DFT results

crystal; symmetry; system; functional; remark; result
monoclinic In₂Se₅; #12; -; r²SCAN+rVV10; -; energy of formation -0.4 eV/atom
SrUO4; R-3m; at 300 K; r²SCAN; -; "cubic forces at classical thermal displacements percent of harmonic 13; four phonon percent of heat carrying phonons scattering 4; tunnelling percent of conductivity 3"
tetragonal AgIn₃P₂Te₂; #115; -; r²SCAN+SOC; The undoped crystal's own electrons and holes change the coefficient by 10 μV/K or more up to 10¹⁹ per cm³ at 600 K and up to 10²⁰ at 900 K, and the second set's often at heavier doping and lower temperature too. Those values, of which some even have their sign reversed, hang on the gap, and on giving electrons and holes the same relaxation time. r2SCAN usually makes a gap too narrow. HSE06 gives these bands a gap of 0.60 eV; "undoped Seebeck coefficient (a, 300 K) -277 μV/K; undoped Seebeck coefficient (a, 600 K) -133 μV/K; undoped Seebeck coefficient (a, 900 K) -78 μV/K; undoped Seebeck coefficient (c, 300 K) -402 μV/K; undoped Seebeck coefficient (c, 600 K) -242 μV/K; undoped Seebeck coefficient (c, 900 K) -200 μV/K"
tetragonal AgInGeS₄; #82; -; r²SCAN+rVV10 and r²SCAN; -; "elastic constant (C11) 50.4 GPa; elastic constant (C12) 21.8 GPa; elastic constant (C13) 34.6 GPa; elastic constant (C33) 49.0 GPa; elastic constant (C44) 21.0 GPa; elastic constant (C66) 15.2 GPa"
cubic RhPS; #198; -; r²SCAN; -; "elastic constant (C11) 386 GPa; elastic constant (C12) 67.7 GPa; elastic constant (C44) 93.5 GPa"
tetragonal Sc₂O₂Te; #139; hole transport; HSE06+SOC; -; "Seebeck coefficient at 900 K (doping 1e+18 per cm³) 244 μV/K; Seebeck coefficient at 900 K (doping 1e+19 per cm³) 322 μV/K; Seebeck coefficient at 900 K (doping 1e+20 per cm³) 297 μV/K; Seebeck coefficient at 900 K (doping 1e+21 per cm³) 113 μV/K"
monoclinic Ba₂TaN₃; #15; -; r²SCAN; -; "rms displacement at 298 K (N, a) 0.116 Å; rms displacement at 298 K (N, b) 0.110 Å; rms displacement at 298 K (N, c) 0.102 Å"
trigonal AgInP₂Se₆; #163; -; r²SCAN+SOC; The undoped crystal's own electrons and holes change the coefficient by 10 μV/K or more up to 10¹⁹ per cm³ at 900 K, and the second set's often at heavier doping and lower temperature too. Those values hang on the gap, and on giving electrons and holes the same relaxation time. r2SCAN usually makes a gap too narrow. HSE06 gives these bands a gap of 1.42 eV; "undoped carriers of each sign (600 K) 8.5e+15 per cm³; undoped carriers of each sign (900 K) 3.5e+17 per cm³"